Simulation summary

| crystal | space group | case | functional | remark | result |
|---|---|---|---|---|---|
| the reaction RuF5* + Zn* → RuF4* + ZnF* on Ru(0001) | - | - | r²SCAN+rVV10//rev-vdW-DF2 | the same calculation in rev-vdW-DF2 missed its lab check; the saddle is only one stage's, and another may be higher; DFT didn't follow the whole path | transition-state energy relative to the separately adsorbed reactants 0.06 eV |
| InGaZnO4 with an amorphous structure | - | O atom (bonded to 1 In, 2 Ga and 1 Zn; 2.85 Å from the defect) at interstitial H (charge +1; as a hydroxyl; nearest metals Zn at 2.3 Å, In at 2.5 Å, Zn at 2.6 Å, Ga at 2.6 Å and Zn at 2.8 Å) | LAK on r²SCAN geometries | such values missed their lab check; a learned potential made the glass | oxygen-17 quadrupolar coupling C_Q -1.97 MHz |
| amorphous SiO2 with 4.1×10¹⁴ OH/cm² | - | MoCl5 adsorbed on a full inhibitor layer of bis(dimethylamino)dimethylsilane (bound by SiMe2(NMe2)2 + H* → SiC4H12N* + C2H7N; 2.1 per nm²), less one molecule per cell,, 1.45 nm² cell | HSE06-D3(BJ)//r²SCAN+rVV10 | not checked against measurements; a better pose may have been missed; one patch of a glass that a learned potential made; the reference layer relaxed to a lower form; the slab has a lower form | energy of molecular adsorption, with negative values meaning bound -0.83 eV |
| amorphous Si3N4 (NH2: 4.3 nm⁻², NH: 4.3 nm⁻²) | - | N atom (bonded to 2 C and Zr, and to Si of the surface) of intact adsorbed Zr(NMe2)4, coverage 0.86 per nm² | PBEsol ΔSCF on r²SCAN+rVV10 geometries | not checked against measurements; one small patch, and a learned potential made the glass; the surface is metastable, as it has a lower form; partly dissociated, with a bond stretched by over 18%; a bond of the surface opens | change in N 1s binding energy from that of N bonded to 2 C and Zr in tetrakis(dimethylamino)zirconium vapour 0.52 eV |
| amorphous phase of In-Ga-Zn-O with 10:1:1 cation stoichiometry | - | O atom (bonded to 4 In; 3.37 Å from the defect) at an O vacancy holding one H (charge -1; as H on metal; the missing O was bonded to 4 In; nearest metals In at 2.2 Å, In at 2.4 Å, In at 2.5 Å, In at 2.6 Å and In at 2.6 Å) | r2SCAN | not checked against measurements; a learned potential made the glass; it may ionize in a larger cell; metals trap two of the electrons, and in HSE06 such forms are almost never as stable as charge +1; without the cell's charged background, about 0.2 eV higher per unit of positive charge; with the core hole its sign may differ | initial-state oxygen 1s core-electron binding energy minus its mean value in the film without defects 0.10 eV; initial-state O 1s core-level binding energy shift relative to the same atom in the defect-free structure 0.06 eV |
| hydroxylated monoclinic HfO2(001), with 7.6 bridging OH per nm² | - | etch step *Hf + *OH + HF(g) + H2O(g) → *Hf-F + H2O(g) + H2O(g) (HF turning OH into H2O, with H2O as the proton's relay), 1.06 nm² cell | ωB97M-V//r²SCAN+rVV10 | not checked against measurements; a lower path may exist; the barrier may be largely the molecule's release from another site | reaction barrier with respect to the adsorbed reactant 0.16 eV; ETS relative to the separated reactants -1.33 eV; transition-state energy relative to the adsorbed products 0.29 eV |
| bare Mo(110) | - | Mo(CO)6 adsorbed on a full inhibitor layer of methanethiol (bound by MeSH → CH3S* + ½ H2; 7.8 per nm²), less one molecule per cell,, 1.54 nm² cell | transition-state theory on r²SCAN+rVV10 | not checked against measurements; with estimated vibrations | Arrhenius desorption activation energy of the intact molecule at 250 °C 0.37 eV; log10 of the pre-exponential factor for molecular desorption in s⁻¹ at 250 °C 16.4; 150 °C rate constant for desorption as the intact molecule, as log10(k/s⁻¹) 12.0; 250 °C rate constant for desorption as the intact molecule, as log10(k/s⁻¹) 12.8 |
| 4H-SiC | P63mc | Li on Si's site, on the 2a site with 4 C neighbours at a mean 1.88 Å | HSE06 | a charge may not be stable | ZPL of the conduction-band-to-defect transition (initial charge state -1) 1.64 eV; Franck–Condon shift for electron capture at charge -1 0.33 eV; ⟨ħω⟩ (e⁻ capture, initial q = -1) 68 meV; lower bound on the HR factor for electron capture at charge -1 4.9; configuration-coordinate crossing-point barrier for electron capture by the -1 charge state 1.31 eV; emission peak energy for radiative electron capture in charge state -1 1.31 eV |
| single Sn atom on a freestanding h-BN sheet, one layer thick, with one B atom removed | - | - | RPBE on r²SCAN+rVV10 geometries | the same calculation in r2SCAN+rVV10 missed its lab check; the path didn't fully converge | ETS (through-sheet penetration, free atom = 0) -3.07 eV; relative energy of the pass-through transition state (zero: adatom on pristine sheet) -3.03 eV |
| (111) face of Si with one Si–H bond per top-layer atom | - | ordered monolayer of the alkene C13H26 (Si-H* + R-CH=CH2 → Si-CH2CH2R*, R = undecyl), 5.21 molecules per nm², 2 per cell | BEEF-vdW on rev-vdW-DF2 geometries | not checked against measurements | monolayer formation energy per molecule from the uncoated substrate and the vapor (negative values favorable) -0.63 eV |
| bare TiN (100) substrate | - | C atom (bonded to 3 H and N; one of 4 alike) of intact adsorbed SiMe2(NMe2)2, coverage 0.86 per nm² | PBEsol ΔSCF on r²SCAN+rVV10 geometries | not checked against measurements; the hole is probably overscreened in this small cell | C 1s CLS (reference: C bonded to 3 H and N in gaseous BDMADMS, adsorbate-free surface WF added) -1.20 eV |
| Σ11 (995)/(-3 -3 13)[1-10] asymmetric tilt grain boundary in fcc Ir | - | - | PBEsol with spin–orbit coupling + Landauer transport | the same calculation in r2SCAN missed its lab check | specific resistance (resistance × area) 0.568 fΩ m²; mean electron reflection probability for incidence from the (995) grain 50.9 %; mean electron reflection probability for incidence from the (-3 -3 13) grain 53.0 %; ballistic Landauer conductance per unit area 0.9137 ×10¹⁵ S/m² |
| elementary step CH2C(CH2)OH* + * → CH2C(CH)OH* + H* on Ni(111) | - | - | RPBE//rev-vdW-DF2 | - | barrier height from the adsorbed reactant to the transition state 0.57 eV |
| wurtzite aluminum nitride | P6_3mc | pair made of a vacant nitrogen site and carbon on the nitrogen site (Va_N–C_N), charge +3, spin 1/2, about Cs symmetry, nucleus: Al with 3 N at 1.87 to 1.88 Å and 1 C at 2.08 Å, 2.08 Å from the atom with the most spin, mean of 2 alike | HSE06 | the isotropic part lacks core polarization | ²⁷Al isotropic hyperfine coupling constant 16.2 MHz; ²⁷Al anisotropic hyperfine constant b (A∥ = a + 2b) 11.9 MHz |
| diffusion of copper atoms along the Σ9 coincidence-site-lattice symmetric tilt boundary (221)[1-10] in fcc aluminum | - | - | RPBE | the same calculation in r2SCAN missed its lab check | relative energy of substitutional Cu, referenced to the most stable Cu state there 0.08 eV; energy of the Cu–vacancy pair on the Al lattice sites above the Cu ground-state configuration there 0.40 eV; ΔE of the Cu interstitial or interstitialcy vs. the most stable Cu configuration there 0.00 eV |
| α-Al2O3 (0001) (hydroxylated, bridging OH: 15.3 nm⁻²) | - | B atom (in BCl; bonded to Cl, and to 2 O of the surface) of the adsorbed product of the step O-H* + O-BCl2* → (O)2BCl* + HCl (earlier: BCl3 binds at O-H and loses Cl as HCl), coverage 0.73 per nm² | r²SCAN+rVV10 | the product may have lower forms | bond distance R(B–Cl) 1.79 Å; min. B-O bond length (to surface) 1.34 Å; longest B–O(surf) bond length 1.37 Å; vertical distance above the highest heavy atom of the adsorbate-free surface 0.7 Å |